Computed values

Ca3Ga2Ge4O14 (C2), (20-1) surface, ending in O over Ge and, on the other side, ending in O over Ca and O by DFT-r2SCAN -> mean surface energy γ 1.06 J/m^2, filled surface-state level above E_v 0.63 eV, tensile surface stress averaged over both faces and all in-plane directions -0.3 N/m
RuTiYSi₂ (001) surface (#119), outermost layer Y, subsurface Si and, on the other side, outermost layer Si, subsurface TiRu by DFT-r2SCAN -> mean surface energy γ 2.07 J/m^2, tensile surface stress averaged over both faces and all in-plane directions 0.1 N/m
Ni₁₂Y₂As₇ (112̄0) surface (#174), outermost layer Ni, subsurface YAs (out of Y₂As), Ni and NiAs and, on the other side, outermost layer Y (out of Y₂As), subsurface As by DFT-r2SCAN -> mean surface energy γ 1.33 J/m^2, tensile surface stress averaged over both faces and all in-plane directions -0.1 N/m
Pt₅Co₃ (110) surface (#65), outermost layer CoPt, subsurface CoPt and CoPt and, on the other side, outermost layer 2 Pt, subsurface CoPt by DFT-r2SCAN -> mean surface energy γ 2.12 J/m^2, tensile surface stress averaged over both faces and all in-plane directions 2.1 N/m
Ga₃RuY (100) surface (#221), outermost layer 4 Ga, subsurface YRu₂ and, on the other side, outermost layer Y₂RuGa, subsurface 4 Ga by DFT-r2SCAN -> mean surface energy γ 1.51 J/m^2, tensile surface stress averaged over both faces and all in-plane directions 1.4 N/m
Ti4CrSi3 (I4/mcm), (110) surface, ending in half a plane of Ti over Si and, on the other side, ending in half a plane of Ti over Cr2Si2 by DFT-r2SCAN -> mean surface energy γ 2.40 J/m^2, tensile surface stress averaged over both faces and all in-plane directions 1.0 N/m
In₅Y₄La (100) surface (#123), outermost layer 2 In (out of 5 In), subsurface LaY₄ and, on the other side, outermost layer 3 In (out of 5 In), subsurface LaY₄ by DFT-r2SCAN -> mean surface energy γ 1.21 J/m^2, tensile surface stress averaged over both faces and all in-plane directions 0.6 N/m
DyMn2O5 (Pbam), (010) surface, ending in Mn over O and, on the other side, ending in Dy over 2 O by r2SCAN+U -> mean surface energy γ 1.77 J/m^2, energy separation of unfilled surface states below the conduction-band bottom 0.98 eV, tensile surface stress averaged over both faces and all in-plane directions 0.7 N/m